With DFT (LDA), we obtain for cubic TiSiO4 (#216) a mean atomic volume of 20 Å³ per atom.
With PET-MAD-S 1.6 (machine-learned potential), we obtain for tetragonal W2NbGeSi5 (#107) (remark: without LO-TO splitting) a highest Γ-point phonon frequency of 430 1/cm.
Calculations on monoclinic InGaSeTe (#8) (biaxial ε∥ = -0.75%, (100) plane) with PBE+D3(BJ) yield a mean atomic volume of 29 Å³ per atom.
Calculations on rhombohedral AlSbFe2O6 (#146) with DFT (PBEsol) (remark: doubtful: the gap is so narrow that the bands may be crossed or inverted) yield a calculated smallest direct gap of 0.141 eV.
Calculations on trigonal PbSiCSn (#156) with DFT (r2SCAN) (remark: doubtful: it includes the strain energy of another functional's geometry) yield a heat of formation of 0.5 eV/atom.
Calculations on Zn5HgSe6 (P3m1) with AM05 yield a calculated smallest direct gap of 0.402 eV.
Calculations on orthorhombic ordered PtGe0.5Si0.5 (#51) with DFT (PBE) (remark: doubtful) yield an electronic density of states near the Fermi level (within about 0.2 eV) of 0.184 states/eV per atom.
Calculations on orthorhombic HfNb7C2N6 (#25) (biaxial ε∥ = -1.2%, (100) plane) with PET-OMat-S (machine-learned potential) yield a mean atomic volume of 11 Å³ per atom.